According to r2SCAN ΔSCF, the Mg_Al-H_i complex in rhombohedral lanthanum aluminium oxide (space group R-3c) (charge -2, atom: O with 1 Al at 1.83 Å, 1 Mg at 2.06 Å and 4 La at 2.30 to 3.13 Å, 2.0 Å from the defect) (remark: such values missed their lab check) has an O 1s XPS chemical shift relative to the defect-free host of -1.03 eV, an initial-state term of ΔEB(O 1s) (defective minus perfect crystal) of -0.89 eV and a final-state term of the O 1s CLS (referenced to the defect-free bulk) of -0.14 eV.
According to r2SCAN ΔSCF on r2SCAN+rVV10 geometries, a surface O atom (bonded to 2 La, and to Ti of the adsorbate; level with the adsorbate-free surface's top heavy atom; one of 2 alike) beside the adsorbed product of the step O-H* + O-Ti(NMe2)3* → (O)2Ti(NMe2)2* + HNMe2 (earlier: Ti(NMe2)4 binds at O-H and loses NMe2 as HNMe2) on hydroxylated hexagonal La2O3(0001), with 10.0 OH per nm² (coverage 0.83 per nm²) (remark: its lab check passed, but had no case like this; one of several forms of this termination; the surface is metastable, as it has a lower form; the substrate's O line converged slowly; the product may have lower forms; a little less sure, as it converged slowly) has a binding energy offset of the oxygen 1s photoemission peak from the substrate's own peak of 1.06 eV and a final-state (screening) contribution to the O 1s binding energy shift from the substrate line of 0.21 eV.